According to DFT (PBEsol), GaAl2Sb3 [C222] has a B0 of 53 GPa.